Computed values

We ran HSE06 on a neutral H interstitial in BaPtAl6 (P4/mmm) (32-atom cell, from the pure elements) (remark: doubtful: it includes the strain energy of another functional's geometry) and found that its formation energy E$_f$ is 0.1 eV.

We ran WC on a neutral Cs interstitial in Cs2SiH6 (P-3m1) (54-atom cell, from the pure elements) (remark: doubtful: it includes the strain energy of another functional's geometry) and found that its formation energy E$_f$ is 3.3 eV.

When a v$_{\mathrm{Se}}^{0}$ center (site 2 of 2) in Ge$_5$S$_2$Se$_2$Te (No. 8) (30-atom cell, from the pure elements) is calculated with HSE06 (remark: doubtful: it includes the strain energy of another functional's geometry), the formation energy E$_f$ is 2.3 eV.

We ran r²SCAN on a v$_{\mathrm{Zn}}^{0}$ center (12-fold site) in Zn$_8$Pd$_4$Y (No. 12) (26-atom cell, from the pure elements) and found that its formation energy E$_f$ is 1.4 eV.

We ran PET-OMAD-S (machine-learned potential) on a Rh$_{\mathrm{Au}}^{0}$ center in In$_4$AuRh$_5$ (No. 123) (40-atom cell, from the pure elements) and found that its formation energy E$_f$ is 0.9 eV.

We ran r²SCAN+D3(BJ)+SOC on a v$_{\mathrm{Te}}^{0}$ center in Zn$_2$HgSe$_2$Te (No. 156) (24-atom cell, from the pure elements) (remark: doubtful: it includes the strain energy of another functional's geometry) and found that its formation energy E$_f$ is 2.0 eV.

We ran r²SCAN on a v$_{\mathrm{Fe}}^{0}$ center (next to 1 Co and 5 Fe) in AlCoFe$_7$Nb$_3$ (No. 156) (36-atom cell, from the pure elements) (remark: not the ground state) and found that its formation energy E$_f$ is 2.3 eV.

We ran r²SCAN on a Ni$_{\mathrm{i}}^{0}$ center in Ni$_2$Y$_2$Te (No. 187) (35-atom cell, from the pure elements) and found that its formation energy E$_f$ is 0.6 eV.

We ran r²SCAN on a v$_{\mathrm{In}}^{0}$ center in InTe (No. 225) (32-atom cell, In-rich) and found that its formation energy E$_f$ is 0.4 eV.

When a Ti$_{\mathrm{Al}}^{0}$ center in AlZnTi$_2$ (No. 123) (32-atom cell, from the pure elements) is calculated with r²SCAN, the formation energy E$_f$ is 1.1 eV.

We ran SevenNet-l3i5 (machine-learned potential) on a v$_{\mathrm{Cr}}^{0}$ center (site 2 of 2) in GaAuCr$_4$C$_2$ (No. 187) (32-atom cell, from the pure elements) and found that its formation energy E$_f$ is 1.0 eV.

When a v$_{\mathrm{Te}}^{0}$ center in Pd$_2$IrTe$_6$ (No. 162) (27-atom cell, from the pure elements) is calculated with PBEsol, the formation energy E$_f$ is 2.1 eV.

We ran OFR2 on a neutral Si vacancy in Y4SiSe3 (I4/mmm) (32-atom cell, from the pure elements) (remark: doubtful: it includes the strain energy of another functional's geometry) and found that its formation energy E$_f$ is 2.8 eV.

We ran r²SCAN on a Nb$_{\mathrm{Rh}}^{0}$ center in RhNbSi (No. 62) (24-atom cell, from the pure elements) and found that its formation energy E$_f$ is 2.2 eV.

We ran PET-OMat-S (machine-learned potential) on a v$_{\mathrm{Rb}}^{0}$ center in Bi$_2$Ag$_3$Rb$_2$Cs (No. 166) (32-atom cell, from the pure elements) and found that its formation energy E$_f$ is 1.0 eV.

When a v$_{\mathrm{Ti}}^{0}$ center in Al$_2$Pd$_9$Ti (No. 123) (48-atom cell, from the pure elements) is calculated with r²SCAN (remark: doubtful), the formation energy E$_f$ is 3.8 eV.